| Formula | Symmetry | System | Theory | Tunnelling percent of conductivity |
|---|---|---|---|---|
| La3Au3Sb4 | I-43d | at 300 kelvin | r2SCAN+rVV10 | 8 |
| Ba2N2F | C2/c | at 300 kelvin | r2SCAN meta-GGA | 5 |
| NiCoP4O12 | C2/c | at 300 kelvin | r2SCAN+U | 21 |